Calculated properties

According to optB88-vdW//rev-vdW-DF2, an adlayer of Cp on Rh(100) (simulation cell of 1.16 nm² in the surface plane) (remark: not checked against measurements) has a mean energy of formation per adsorbate from CH4(g) and H2(g) at 0.9 per nm² of 3.24 eV, a mean energy of formation per adsorbate from CH4(g) and H2(g) at 1.7 per nm² of 3.28 eV, a mean energy of formation per adsorbate from CH4(g) and H2(g) at 2.6 per nm² of 3.42 eV and a mean energy of formation per adsorbate from CH4(g) and H2(g) at 3.4 per nm² of 3.48 eV.
According to r²SCAN+rVV10//rev-vdW-DF2, an adlayer of OH on Al/Cu-terminated θ-CuAl2(101) (1.41 nm² cell) (remark: not checked against measurements; the surface itself rearranges; lies above a mixture of thinner and denser layers in rev-vdW-DF2) has a mean energy of formation per adsorbate from H2O(g) and H2(g) at 2.1 per nm² of -1.35 eV, a mean energy of formation per adsorbate from H2O(g) and H2(g) at 4.3 per nm² of -1.36 eV and a mean energy of formation per adsorbate from H2O(g) and H2(g) at 6.4 per nm² of -1.42 eV.